Simulation summary

Rh2O3(II)-type Ga<sub>2</sub>O<sub>3</sub> by G0W0 with spin-orbit coupling -> calculated band gap 4.82 eV; vs expt.: Ga2O3 (phase not stated): band gap 4.8 eV (native surface oxide on Ga)
AlSiS<sub>3</sub> [No. 2] by DFT-HSE06 -> calculated band gap 3.43 eV
Ac<sub>4</sub>Ti<sub>3</sub>O<sub>12</sub> [No. 173] by DFT-HSE06 -> calculated band gap 4.50 eV
Be<sub>2</sub>ZrN<sub>2</sub> [No. 194] by DFT-r2SCAN -> calculated band gap 0.79 eV